Computed values

Within DFT-r2SCAN, LuY2Rh3Pb3 [Amm2] is found to have an E_form of -0.73 eV atom⁻¹.
Within r2SCAN+rVV10, NaLiTe (sodium lithium telluride) [P63/mmc] is found to have an E_form of -1.12 eV atom⁻¹.
Within DFT-r2SCAN, YRh3B2 [P6/mmm] (no spin) is found to have an E_form of -0.77 eV atom⁻¹.
spinel LiV2O4 was studied in r2SCAN+U, where its E_form equals -2.49 eV atom⁻¹.
Li2NiSb (lithium nickel antimonide) [F-43m] was studied in DFT-PBE, where its E_form equals -0.46 eV atom⁻¹.
Within rev-vdW-DF2, YZrN (yttrium zirconium nitride) [P21/m] (spin polarisation off) is found to have an E_form of -1.22 eV atom⁻¹.
Within DFT-r2SCAN, K2RhF4 [I4/mmm] is found to have an E_form of -2.33 eV atom⁻¹.
Ba3BeZr6Cl18 [R-3c] was studied in r2SCAN+rVV10, where its E_form equals -2.29 eV atom⁻¹.
Within DFT-r2SCAN, ZnBe4O5 (zinc beryllium oxide) [Cmc21] is found to have an E_form of -2.67 eV atom⁻¹.
Ba2P7I [P21/m] was studied in DFT-r2SCAN, where its E_form equals -0.88 eV atom⁻¹.
NaMn2AlO6 (sodium manganese aluminum oxide) [R3] was studied in DFT-r2SCAN, where its E_form equals -2.25 eV atom⁻¹.
Within DFT-r2SCAN, Hg2B2O5 [P-1] is found to have an E_form of -1.59 eV atom⁻¹.